Simulation summary

| crystal | space group | system | functional | remark | result |
|---|---|---|---|---|---|
| HfNbS4 | P-3m1 | - | LDA (VWN) | - | density of states within about 0.4 eV of the Fermi energy 0.359 states/eV per atom |
| ordered Ti$_{0.25}$Zr$_{0.75}$SSe | P3m1, trigonal | at the lattice parameters of TiW$_{3}$S$_{4}$Se$_{4}$ | optB88-vdW | - | density of states within about 0.4 eV of the Fermi energy 0.507 states/eV per atom |
| Ca7Bi3O2 | I4/mmm | +2.4% biaxial strain in the (001) plane | HSE | - | density of states within about 0.4 eV of the Fermi energy 0.345 states/eV per atom; average in-plane stress (tensile positive) 1.392 GPa |
| Sr$_{2}$Fe$_{3}$O$_{5}$ | Cmmm, orthorhombic | spin polarization neglected | SOGGA11 | - | density of states within about 0.4 eV of the Fermi energy 1.285 states/eV per atom |
| MnCo7 | P4/mmm | - | HSE | - | density of states within about 0.4 eV of the Fermi energy 0.299 states/eV per atom; spin polarization near the Fermi level -26.98 %; largest local spin magnetic moment μ$_{spin}$ 4.153 μB |
| CrTa$_{4}$NbGe$_{6}$ | P2/m, monoclinic | - | r²SCAN+rVV10 | - | density of states within about 0.4 eV of the Fermi energy 0.537 states/eV per atom; spin polarization near the Fermi level 7.27 %; largest local spin magnetic moment μ$_{spin}$ 3.158 μB |
| ordered Pd$_{5}$AuSe$_{0.5}$S$_{0.5}$ | I4/mmm, tetragonal | uniaxial [001] strain of -1% | r²SCAN | - | density of states within about 0.4 eV of the Fermi energy 0.615 states/eV per atom; strain energy E$_{s}$ 0.619 meV/atom; stress along the uniaxial loading direction (positive for tension) -1.110 GPa |
| Sc5Hf3C8 | R-3m | - | r²SCAN | - | density of states within about 0.4 eV of the Fermi energy 0.515 states/eV per atom |
| AgAuCu4 | C2/m | -1.5% uniaxial strain along [010] | r²SCAN-L | - | density of states within about 0.4 eV of the Fermi energy 0.278 states/eV per atom |
| MnFeCoNi | Pmmm, orthorhombic | at 3 GPa | vdW-DF-C09 | - | density of states within about 0.4 eV of the Fermi energy 1.337 states/eV per atom; largest local spin magnetic moment μ$_{spin}$ 2.042 μB |
| Hf4NbMoN6 | Amm2 | - | HSE | - | density of states within about 0.4 eV of the Fermi energy 0.201 states/eV per atom |
| Ir$_{2}$HgGa | Fm$\bar{3}$m, cubic | - | AM05 | doubtful | density of states within about 0.4 eV of the Fermi energy 0.448 states/eV per atom |